Relaxed structures from a DFT study of the etch step (*N)2(*NH)SiBr + HF(g) + H2O(g) → (*N)2SiBrF···*NH2 + H2O(g) (HF adding across the Si-N back bond (to *NH), with H2O as the proton's relay) on β-Si3N4(0001) with 6.0 NH2 and 6.0 NH per nm²

They can include metastable forms, forms that only their symmetry keeps from distorting, and reference structures, such as a clean host or a free molecule. Many lattices were held, and may come from another functional. Learned potentials proposed many of the starting structures, and made any amorphous part.

A slab (1 Br, 1 F, 46 H, 68 N, 1 O and 45 Si atoms), relaxed in r2SCAN+rVV10 with the first 60 atoms held:
162
Lattice="13.1581 0 0 -6.5791 11.3953 0 0 0 25" pbc="T T F"
H 10.907 0.976 6
H 6.859 1.361 6
H 1.971 1.461 6
H 4.328 4.775 6
H 0.28 5.159 6
H 8.55 5.26 6
H -2.251 8.573 6
H 6.859 8.958 6
H 1.971 9.058 6
H 4.546 1.866 6.36
H -0.657 2.727 6.36
H 9.269 3.005 6.359
H -2.033 5.664 6.36
H 5.922 6.525 6.36
H 2.689 6.803 6.359
H 4.546 9.463 6.36
H -0.657 10.323 6.36
H -3.89 10.602 6.359
N 8.772 0 7.197
Si 10.487 0.212 7.197
Si 7.731 1.379 7.197
Si 1.52 2.207 7.197
N -0.203 2.392 7.197
N 4.609 2.426 7.197
N 8.752 2.779 7.197
N 2.193 3.798 7.197
Si 3.908 4.011 7.197
Si 1.152 5.177 7.197
Si 8.099 6.006 7.197
N -1.97 6.225 7.197
N 6.376 6.191 7.197
N 2.173 6.577 7.197
N -4.386 7.597 7.197
Si -2.672 7.809 7.197
Si 7.731 8.975 7.197
Si 1.52 9.804 7.197
N -0.203 9.989 7.197
N 4.609 10.023 7.197
N -4.406 10.375 7.197
N 4.386 0 8.649
N 10.985 1.02 8.649
N 1.97 1.372 8.649
N 6.783 1.406 8.649
Si 5.059 1.591 8.649
Si -1.152 2.42 8.649
Si 9.251 3.586 8.649
N -2.193 3.799 8.649
N 4.406 4.818 8.649
N 0.203 5.205 8.649
N 8.549 5.171 8.649
Si -1.52 5.389 8.649
Si 5.427 6.218 8.649
Si 2.672 7.384 8.649
N 4.386 7.597 8.649
N -2.173 8.617 8.649
N 1.97 8.969 8.649
N 6.782 9.003 8.649
Si 5.059 9.188 8.649
Si -1.152 10.017 8.649
Si -3.908 11.183 8.649
N 8.772 0 10.127
Si 10.492 0.198 10.099
Si 7.737 1.387 10.103
Si 1.509 2.211 10.097
N -0.217 2.389 10.096
N 4.614 2.413 10.094
N 8.76 2.791 10.094
N 2.192 3.8 10.124
Si 3.913 4 10.1
Si 1.159 5.192 10.101
Si 8.086 6.009 10.099
N -1.965 6.21 10.094
N 6.361 6.188 10.094
N 2.179 6.593 10.096
N -4.385 7.598 10.13
Si -2.663 7.799 10.104
Si 7.736 8.985 10.102
Si 1.504 9.805 10.103
N -0.22 9.988 10.095
N 4.619 10.011 10.094
N -4.404 10.392 10.093
N 4.385 -0.001 11.646
N 10.989 1.003 11.553
N 1.961 1.377 11.562
N 6.793 1.414 11.555
Si 5.076 1.583 11.552
Si -1.168 2.406 11.552
Si 9.246 3.601 11.551
N 4.41 4.802 11.552
N 0.213 5.219 11.551
N 8.536 5.176 11.553
Si -1.504 5.388 11.556
Si 5.412 6.208 11.553
Si 2.662 7.406 11.558
N 4.382 7.596 11.645
N -2.167 8.598 11.558
N 1.953 8.98 11.558
N 6.792 9.001 11.552
Si 5.075 9.18 11.554
Si -1.161 10.003 11.561
Si -3.91 11.186 11.556
N -2.192 3.798 11.656
N -0.163 2.412 12.938
N 4.56 2.459 12.926
N 8.737 2.731 12.927
N 6.416 6.215 12.936
N -2.012 6.261 12.933
N 2.159 6.537 12.941
N -0.154 10.021 12.94
N 4.564 10.047 12.932
N -4.416 10.309 12.916
Si 10.478 0.222 13.012
Si 7.713 1.362 13.027
Si 1.522 2.249 12.979
Si 3.899 4.032 13.016
Si 1.135 5.176 13.019
Si 8.11 6.013 13.006
Si -2.683 7.834 13.03
Si 7.717 8.956 13.02
Si 1.541 9.813 13.026
N 2.191 3.811 13.133
N 8.778 0.01 13.172
N 8.771 7.59 13.185
H 9.452 2.732 13.647
H -0.501 3.075 13.637
H 2.904 6.502 13.638
H 6.083 6.901 13.617
H 4.152 9.417 13.622
H -0.501 10.678 13.64
H 4.312 1.839 13.692
H -2.331 5.632 13.664
H -3.75 10.372 13.681
N 10.985 1.076 14.448
N 6.738 1.311 14.446
N 4.31 4.918 14.433
N 0.152 5.06 14.425
N -2.241 8.717 14.436
N 6.717 8.872 14.425
N 2.11 8.998 14.435
H 8.058 4.273 14.547
N 8.577 5.145 14.459
H 11.988 1.049 14.607
H 6.107 2.089 14.582
H 5.28 5.148 14.59
H 1.787 8.055 14.601
H -1.267 8.927 14.598
H 6.067 9.635 14.562
H -0.477 5.811 14.664
Br 2.014 1.299 14.997
H 10.794 2.819 15.173
H 0.591 4.665 15.247
H 10.497 0.719 15.268
H 7.298 1.185 15.286
H 9.955 4.153 15.265
H 3.86 4.593 15.28
H 8.373 5.723 15.271
H -2.719 8.463 15.29
H 7.235 8.697 15.278
H 2.073 9.554 15.28
O 10.433 3.483 15.807
H 9.438 2.517 16.402
F 8.85 1.775 16.667

A slab (1 Br, 43 H, 68 N and 45 Si atoms), relaxed in r2SCAN+rVV10 with the first 60 atoms held:
157
Lattice="13.1581 0 0 -6.5791 11.3953 0 0 0 25" pbc="T T F"
H 10.907 0.976 6
H 6.859 1.361 6
H 1.971 1.461 6
H 4.328 4.775 6
H 0.28 5.159 6
H 8.55 5.26 6
H -2.251 8.573 6
H 6.859 8.958 6
H 1.971 9.058 6
H 4.546 1.866 6.36
H -0.657 2.727 6.36
H 9.269 3.005 6.359
H -2.033 5.664 6.36
H 5.922 6.525 6.36
H 2.689 6.803 6.359
H 4.546 9.463 6.36
H -0.657 10.323 6.36
H -3.89 10.602 6.359
N 8.772 0 7.197
Si 10.487 0.212 7.197
Si 7.731 1.379 7.197
Si 1.52 2.207 7.197
N -0.203 2.392 7.197
N 4.609 2.426 7.197
N 8.752 2.779 7.197
N 2.193 3.798 7.197
Si 3.908 4.011 7.197
Si 1.152 5.177 7.197
Si 8.099 6.006 7.197
N -1.97 6.225 7.197
N 6.376 6.191 7.197
N 2.173 6.577 7.197
N -4.386 7.597 7.197
Si -2.672 7.809 7.197
Si 7.731 8.975 7.197
Si 1.52 9.804 7.197
N -0.203 9.989 7.197
N 4.609 10.023 7.197
N -4.406 10.375 7.197
N 4.386 0 8.649
N 10.985 1.02 8.649
N 1.97 1.372 8.649
N 6.783 1.406 8.649
Si 5.059 1.591 8.649
Si -1.152 2.42 8.649
Si 9.251 3.586 8.649
N -2.193 3.799 8.649
N 4.406 4.818 8.649
N 0.203 5.205 8.649
N 8.549 5.171 8.649
Si -1.52 5.389 8.649
Si 5.427 6.218 8.649
Si 2.672 7.384 8.649
N 4.386 7.597 8.649
N -2.173 8.617 8.649
N 1.97 8.969 8.649
N 6.782 9.003 8.649
Si 5.059 9.188 8.649
Si -1.152 10.017 8.649
Si -3.908 11.183 8.649
N 8.772 -0.001 10.13
Si 10.492 0.198 10.101
Si 7.74 1.389 10.101
Si 1.508 2.211 10.097
N -0.218 2.387 10.098
N 4.615 2.413 10.095
N 8.761 2.791 10.094
N 2.192 3.8 10.126
Si 3.913 4 10.1
Si 1.158 5.192 10.101
Si 8.086 6.007 10.102
N -1.964 6.211 10.093
N 6.361 6.189 10.094
N 2.181 6.591 10.095
N -4.385 7.597 10.129
Si -2.664 7.797 10.102
Si 7.737 8.985 10.101
Si 1.505 9.805 10.102
N -0.22 9.99 10.094
N 4.618 10.01 10.094
N -4.404 10.393 10.093
N 4.386 0 11.647
N 10.987 1 11.557
N 1.96 1.378 11.565
N 6.797 1.416 11.555
Si 5.078 1.584 11.552
Si -1.172 2.405 11.553
Si 9.244 3.603 11.555
N -2.193 3.798 11.647
N 4.41 4.804 11.552
N 0.212 5.221 11.552
N 8.53 5.174 11.555
Si -1.508 5.389 11.556
Si 5.418 6.208 11.556
Si 2.667 7.404 11.555
N 4.385 7.596 11.646
N -2.168 8.598 11.555
N 1.952 8.975 11.555
N 6.793 9.004 11.551
Si 5.076 9.182 11.554
Si -1.164 10.002 11.557
Si -3.91 11.188 11.557
N -0.166 2.418 12.942
N 4.567 2.461 12.928
N 8.754 2.725 12.936
N 6.418 6.211 12.941
N -2.014 6.255 12.937
N 2.167 6.533 12.938
N -0.157 10.015 12.936
N 4.564 10.049 12.933
N -4.415 10.311 12.916
Si 10.478 0.223 13.022
Si 7.726 1.363 13.017
Si 1.518 2.252 12.979
Si 3.902 4.032 13.015
Si 1.136 5.176 13.015
Si 8.115 6.005 13.021
Si -2.686 7.828 13.023
Si 7.719 8.957 13.018
Si 1.537 9.805 13.021
N 2.193 3.812 13.138
N 8.771 0 13.183
N 8.768 7.593 13.179
H 9.511 2.681 13.62
H -0.509 3.085 13.635
H -2.428 5.623 13.624
H 2.918 6.489 13.629
H 6.082 6.894 13.622
H 4.171 9.415 13.629
H -0.513 10.672 13.63
H 4.321 1.84 13.693
H -3.744 10.368 13.679
N 10.919 1.122 14.431
N 6.73 1.306 14.431
N 4.317 4.915 14.435
N 0.152 5.07 14.425
N 8.679 5.174 14.426
N -2.24 8.718 14.431
N 6.717 8.884 14.424
N 2.094 8.976 14.429
H 11.903 1.281 14.6
H 6.143 2.106 14.623
H 8.368 4.222 14.567
H 5.292 5.137 14.584
H -0.515 5.806 14.608
H 1.776 8.028 14.574
H -1.26 8.903 14.588
H 6.095 9.668 14.567
Br 2.02 1.301 15.001
H 10.455 0.812 15.275
H 7.224 1.018 15.266
H 3.872 4.581 15.28
H 0.628 4.766 15.264
H 8.624 5.713 15.28
H -2.71 8.441 15.282
H 7.238 8.691 15.271
H 2.056 9.517 15.283

A slab (1 Br, 43 H, 68 N and 45 Si atoms), relaxed in r2SCAN+rVV10 with the first 60 atoms held:
157
Lattice="13.1581 0 0 -6.5791 11.3953 0 0 0 25" pbc="T T F"
H 10.907 0.976 6
H 6.859 1.361 6
H 1.971 1.461 6
H 4.328 4.775 6
H 0.28 5.159 6
H 8.55 5.26 6
H -2.251 8.573 6
H 6.859 8.958 6
H 1.971 9.058 6
H 4.546 1.866 6.36
H -0.657 2.727 6.36
H 9.269 3.005 6.359
H -2.033 5.664 6.36
H 5.922 6.525 6.36
H 2.689 6.803 6.359
H 4.546 9.463 6.36
H -0.657 10.323 6.36
H -3.89 10.602 6.359
N 8.772 0 7.197
Si 10.487 0.212 7.197
Si 7.731 1.379 7.197
Si 1.52 2.207 7.197
N -0.203 2.392 7.197
N 4.609 2.426 7.197
N 8.752 2.779 7.197
N 2.193 3.798 7.197
Si 3.908 4.011 7.197
Si 1.152 5.177 7.197
Si 8.099 6.006 7.197
N -1.97 6.225 7.197
N 6.376 6.191 7.197
N 2.173 6.577 7.197
N -4.386 7.597 7.197
Si -2.672 7.809 7.197
Si 7.731 8.975 7.197
Si 1.52 9.804 7.197
N -0.203 9.989 7.197
N 4.609 10.023 7.197
N -4.406 10.375 7.197
N 4.386 0 8.649
N 10.985 1.02 8.649
N 1.97 1.372 8.649
N 6.783 1.406 8.649
Si 5.059 1.591 8.649
Si -1.152 2.42 8.649
Si 9.251 3.586 8.649
N -2.193 3.799 8.649
N 4.406 4.818 8.649
N 0.203 5.205 8.649
N 8.549 5.171 8.649
Si -1.52 5.389 8.649
Si 5.427 6.218 8.649
Si 2.672 7.384 8.649
N 4.386 7.597 8.649
N -2.173 8.617 8.649
N 1.97 8.969 8.649
N 6.782 9.003 8.649
Si 5.059 9.188 8.649
Si -1.152 10.017 8.649
Si -3.908 11.183 8.649
N 8.772 -0.001 10.129
Si 10.492 0.198 10.101
Si 7.74 1.389 10.101
Si 1.508 2.211 10.097
N -0.218 2.387 10.097
N 4.615 2.413 10.096
N 8.76 2.792 10.094
N 2.192 3.8 10.126
Si 3.914 4.001 10.1
Si 1.158 5.192 10.101
Si 8.086 6.007 10.102
N -1.964 6.21 10.093
N 6.361 6.189 10.094
N 2.181 6.592 10.095
N -4.385 7.597 10.128
Si -2.665 7.797 10.102
Si 7.737 8.984 10.101
Si 1.505 9.805 10.102
N -0.22 9.989 10.095
N 4.618 10.01 10.093
N -4.404 10.393 10.093
N 4.387 0 11.647
N 10.988 1 11.556
N 1.961 1.379 11.564
N 6.797 1.416 11.555
Si 5.079 1.584 11.552
Si -1.172 2.406 11.552
Si 9.244 3.603 11.555
N -2.194 3.799 11.647
N 4.41 4.804 11.552
N 0.212 5.221 11.552
N 8.529 5.174 11.555
Si -1.508 5.389 11.556
Si 5.418 6.209 11.556
Si 2.667 7.404 11.556
N 4.385 7.596 11.646
N -2.169 8.599 11.555
N 1.952 8.975 11.555
N 6.792 9.004 11.55
Si 5.076 9.182 11.555
Si -1.164 10.002 11.557
Si -3.909 11.188 11.556
N -0.165 2.42 12.94
N 4.568 2.461 12.928
N 8.753 2.726 12.936
N 6.416 6.21 12.942
N -2.015 6.256 12.937
N 2.167 6.533 12.939
N -0.157 10.013 12.936
N 4.564 10.049 12.933
N -4.415 10.313 12.916
Si 10.478 0.223 13.023
Si 7.726 1.363 13.018
Si 1.518 2.253 12.978
Si 3.902 4.032 13.015
Si 1.136 5.176 13.015
Si 8.114 6.005 13.021
Si -2.687 7.829 13.023
Si 7.718 8.958 13.017
Si 1.537 9.805 13.021
N 2.194 3.812 13.138
N 8.772 0 13.184
N 8.767 7.593 13.179
H 9.508 2.686 13.621
H -0.508 3.089 13.632
H -2.426 5.624 13.624
H 2.919 6.488 13.628
H 6.081 6.896 13.621
H 4.171 9.415 13.63
H -0.514 10.666 13.633
H 4.327 1.841 13.696
H -3.746 10.371 13.679
N 10.922 1.121 14.43
N 6.731 1.31 14.434
N 4.317 4.914 14.435
N 0.151 5.068 14.424
N 8.677 5.175 14.427
N -2.244 8.718 14.433
N 6.72 8.886 14.425
N 2.097 8.978 14.428
H 11.907 1.283 14.595
H 6.149 2.114 14.627
H 8.365 4.225 14.573
H 5.29 5.139 14.586
H -0.515 5.805 14.609
H 1.781 8.03 14.581
H -1.264 8.897 14.598
H 6.1 9.671 14.578
Br 2.018 1.302 15.002
H 10.463 0.812 15.277
H 7.226 1.021 15.268
H 3.869 4.585 15.281
H 0.622 4.755 15.262
H 8.635 5.716 15.28
H -2.722 8.442 15.28
H 7.238 8.678 15.27
H 2.075 9.521 15.281

A slab (1 Br, 1 F, 46 H, 68 N, 1 O and 45 Si atoms), relaxed in r2SCAN+rVV10 with the first 60 atoms held:
162
Lattice="13.1581 0 0 -6.5791 11.3953 0 0 0 25" pbc="T T F"
H 10.907 0.976 6
H 6.859 1.361 6
H 1.971 1.461 6
H 4.328 4.775 6
H 0.28 5.159 6
H 8.55 5.26 6
H -2.251 8.573 6
H 6.859 8.958 6
H 1.971 9.058 6
H 4.546 1.866 6.36
H -0.657 2.727 6.36
H 9.269 3.005 6.359
H -2.033 5.664 6.36
H 5.922 6.525 6.36
H 2.689 6.803 6.359
H 4.546 9.463 6.36
H -0.657 10.323 6.36
H -3.89 10.602 6.359
N 8.772 0 7.197
Si 10.487 0.212 7.197
Si 7.731 1.379 7.197
Si 1.52 2.207 7.197
N -0.203 2.392 7.197
N 4.609 2.426 7.197
N 8.752 2.779 7.197
N 2.193 3.798 7.197
Si 3.908 4.011 7.197
Si 1.152 5.177 7.197
Si 8.099 6.006 7.197
N -1.97 6.225 7.197
N 6.376 6.191 7.197
N 2.173 6.577 7.197
N -4.386 7.597 7.197
Si -2.672 7.809 7.197
Si 7.731 8.975 7.197
Si 1.52 9.804 7.197
N -0.203 9.989 7.197
N 4.609 10.023 7.197
N -4.406 10.375 7.197
N 4.386 0 8.649
N 10.985 1.02 8.649
N 1.97 1.372 8.649
N 6.783 1.406 8.649
Si 5.059 1.591 8.649
Si -1.152 2.42 8.649
Si 9.251 3.586 8.649
N -2.193 3.799 8.649
N 4.406 4.818 8.649
N 0.203 5.205 8.649
N 8.549 5.171 8.649
Si -1.52 5.389 8.649
Si 5.427 6.218 8.649
Si 2.672 7.384 8.649
N 4.386 7.597 8.649
N -2.173 8.617 8.649
N 1.97 8.969 8.649
N 6.782 9.003 8.649
Si 5.059 9.188 8.649
Si -1.152 10.017 8.649
Si -3.908 11.183 8.649
N 8.776 0.001 10.129
Si 10.495 0.2 10.103
Si 7.742 1.391 10.1
Si 1.508 2.213 10.097
N -0.218 2.384 10.097
N 4.617 2.415 10.092
N 8.764 2.792 10.094
N 2.191 3.799 10.118
Si 3.913 4.003 10.108
Si 1.157 5.189 10.103
Si 8.085 6.006 10.104
N -1.962 6.209 10.095
N 6.359 6.194 10.1
N 2.175 6.593 10.097
N -4.386 7.601 10.131
Si -2.662 7.794 10.103
Si 7.738 8.987 10.094
Si 1.507 9.807 10.099
N -0.216 9.987 10.091
N 4.617 10.008 10.095
N -4.406 10.394 10.091
Si 5.084 1.585 11.544
Si 5.064 9.173 11.549
Si -1.169 10.002 11.546
Si -3.901 11.201 11.543
N 4.391 0.001 11.622
N 11.003 0.987 11.564
N 1.957 1.379 11.563
N 6.803 1.415 11.554
Si -1.164 2.404 11.557
Si 9.25 3.608 11.553
N -2.188 3.794 11.644
N 4.399 4.799 11.562
N 0.217 5.221 11.556
N 8.547 5.183 11.554
Si -1.502 5.385 11.56
Si 5.409 6.198 11.564
Si 2.659 7.401 11.558
N 4.376 7.594 11.642
N -2.16 8.591 11.556
N 1.953 8.982 11.559
N 6.788 9.021 11.553
N -0.158 2.422 12.942
N 4.572 2.446 12.915
N 8.764 2.727 12.932
N -2.009 6.245 12.944
N 6.432 6.24 12.916
N 2.154 6.547 12.949
N -0.174 10.032 12.932
N -4.374 10.307 12.903
Si 10.476 0.225 13.03
Si 7.727 1.374 13.021
Si 1.529 2.258 12.985
Si 1.141 5.174 13.026
Si 8.113 5.997 13.029
Si -2.668 7.819 13.028
Si 7.776 8.95 12.963
Si 1.513 9.822 13.007
N 4.547 10.022 12.956
N 2.2 3.817 13.128
Si 3.918 4.015 13.052
N 8.772 0.002 13.179
N -4.377 7.59 13.172
H 9.51 2.698 13.627
H -0.496 3.096 13.633
H -2.417 5.621 13.643
H 4.039 9.391 13.579
H -3.668 10.326 13.637
H -0.524 10.701 13.618
H 4.38 1.843 13.708
H 2.812 6.64 13.721
H 6.007 6.521 13.8
H 5.959 9.685 14.218
N 10.93 1.112 14.431
N 6.739 1.314 14.437
N 0.167 5.061 14.438
N 8.644 5.182 14.45
N -2.248 8.718 14.438
H 8.35 4.218 14.537
N 4.42 4.668 14.53
N 2.006 8.991 14.454
N 6.808 9.152 14.465
H 11.908 1.315 14.587
H 6.151 2.111 14.647
H -0.502 5.792 14.634
H 1.548 8.097 14.596
H -1.272 8.929 14.594
H 5.395 4.866 14.702
Br 2.007 1.28 14.99
H 6.532 8.157 15.036
H 3.851 5.305 15.079
H 7.348 9.739 15.101
H 10.473 0.832 15.288
H 7.235 1.023 15.27
H 0.663 4.773 15.273
H 8.366 5.7 15.279
H -2.693 8.39 15.286
H 1.866 9.571 15.275
H 3.378 7.935 15.455
F 6.259 7.074 15.608
O 3.634 7.135 15.938
H 4.619 7.131 15.93
